First-principles data

Calculations on tetragonal Mn2B (I4/mcm) with DFT-r2SCAN yield a small-sphere absorption in water over the 400–700 nm range of 11 μm²/μm³ and a small-sphere absorption in water over the 700–1350 nm range of 3.5 μm²/μm³. Calculations on NaBeZnAs$_2$ (C2/m, monoclinic) with DFT-r2SCAN yield a cell volume per atom of 18.3 Å^3/atom. Calculations on Li3BaCrN3 (R-3) with DFT-r2SCAN yield a distance between the nearest chromium and nitrogen atoms of 1.76 angstrom, a distance between the nearest lithium and nitrogen atoms of 2.08 angstrom and a distance between the nearest barium and nitrogen atoms of 2.76 angstrom. With DFT-r2SCAN, we obtain for La$_4$Ir$_2$Au$_5$ (P2/m, monoclinic) a calculated band gap with SOC of 0.00 eV. With DFT-r2SCAN, we obtain for NbVPt₂ (No. 123) a real part of the relative permittivity at 633 nm of -5.0 and an imaginary dielectric function ε$_2$(633 nm) of 36. With DFT-r2SCAN, we obtain for PrGa$_2$Al$_2$ (I4/mmm, tetragonal) an ε$_2$^inter(0.5 eV) of 44, an ε$_2$^inter(0.75 eV) of 32, an ε$_2$^inter(1 eV) of 32, an ε$_2$^inter(1.25 eV) of 40, an ε$_2$^inter(1.5 eV) of 32 and an ε$_2$^inter(2 eV) of 26. Calculations on Ti2WAl (Fm-3m) with DFT-r2SCAN yield an average Bader charge of Ti of 1.14 e, an average Bader charge of W of -1.95 e and an average Bader charge of Al of -0.33 e. Calculations on CdBrCl (P3m1, trigonal) with r2SCAN+rVV10 shifted to the HSE06 gap yield an ordinary refractive index at 589 nm of 1.99 and an index of refraction along c at a wavelength of 589 nm of 1.95. With DFT-r2SCAN, we obtain for TaPtGa (P6$_3$/mmc, hexagonal) a spectral position of the reflectivity minimum of 480 nm and a reflectivity at the dip of 48 %. With DFT-r2SCAN, we obtain for CaIrBO5 (P-1) a 5d-projected electron count per Ir site in the occupied bands of 6.4, a normalized first moment of the occupied Ir 5d projected density of states about E$_F$ of -4.30 eV, a 2p-projected electron count per B site in the occupied bands of 1.0, a normalized first moment of the occupied B 2p projected density of states about E$_F$ of -6.17 eV, a 2p-projected electron count per O site in the occupied bands of 4.9 and a normalized first moment of the occupied O 2p projected density of states about E$_F$ of -4.04 eV. Calculations on Rb$_2$BaNpO$_5$ (Immm, orthorhombic) with r2SCAN+U yield a 5f-projected electron count per Np site in the occupied bands of 3.6, a centroid of the occupied Np 5f PDOS (E$_{VBM}$ = 0) of -1.18 eV, a 2p-projected electron count per O site in the occupied bands of 4.8 and a centroid of the occupied O 2p PDOS (E$_{VBM}$ = 0) of -1.80 eV. Calculations on Sr$_2$AmNbO$_6$ (P2$_1$/c, monoclinic) with DFT-r2SCAN yield a depth of the other spin channel's band edge below the valence band maximum of 2.56 eV and an opposite-spin conduction band edge above the CBM of 1.04 eV. With DFT-r2SCAN, we obtain for Zr$_2$Ni$_3$ (Fdd2, orthorhombic) (remark: metallic, and in good metals electrons carry most of the heat) a K/G of 4.09, a speed of longitudinal sound waves of 5.13 km/s, a shear wave velocity of 2.20 km/s, a Debye-averaged speed of sound of 2.49 km/s, a Debye temperature θ$_D$ of 300 K and a minimum lattice thermal conductivity κ$_{min}$ of 0.87 W m-1 K-1. Calculations on Cs$_2$Np$_2$ZrSe$_6$ (C2/m, monoclinic) with r2SCAN+rVV10 yield a distance between the nearest zirconium and selenium atoms of 2.73 angstrom, a distance between the nearest neptunium and selenium atoms of 2.92 angstrom and a distance between the nearest cesium and selenium atoms of 3.56 angstrom. Calculations on CuAu$_4$Al (Cmmm, orthorhombic) with DFT-r2SCAN yield a reflectance at a wavelength of 450 nm of 62 %, a reflectance at a wavelength of 550 nm of 71 %, a reflectance at a wavelength of 633 nm of 84 % and a reflectance at a wavelength of 650 nm of 85 %. Calculations on Na2RhH5 (Pnma) with DFT-r2SCAN yield a calculated minimum direct band gap of 2.96 eV.